Calculated properties

r2SCAN+rVV10 predicts that single Nb atom on a suspended 1T-PtSe₂ monolayer containing a single Pt vacancy (at its adsorption site for approach from above) (remark: this method missed its lab check) has an out-of-plane position relative to the sheet center plane of 2.41 Å. r2SCAN+rVV10 gives single Cu atom on a suspended 1T-PtSe₂ monolayer containing a single Pt vacancy (in its most strongly bound position) (remark: a much deeper state that heals the lattice may be missing; a lower state that displaces an atom of the sheet isn't counted) an out-of-plane position relative to the sheet center plane of -1.27 Å, a QTAIM charge of Cu of 0.38 e, a Hirshfeld spin moment of Cu of 0.15 μ_B, a total magnetization of 1 μ_B, a minimum Cu–Se distance of 2.41 Å and a minimum Cu–Pt distance of 2.45 Å. r2SCAN+rVV10 gives single Ga atom on free-standing monolayer 1H-MoSe₂ with a V_MoSe3 vacancy complex (one Mo and three neighbouring Se, cut from the upper face) (at the transition state for crossing the sheet) an out-of-plane position relative to the sheet center plane of -2.44 Å, a QTAIM charge of Ga of 0.43 e, a Hirshfeld spin moment of Ga of 0.14 μ_B, a total magnetization of 1 μ_B, a minimum Ga–Se distance of 2.80 Å and a minimum Ga–Mo distance of 3.02 Å.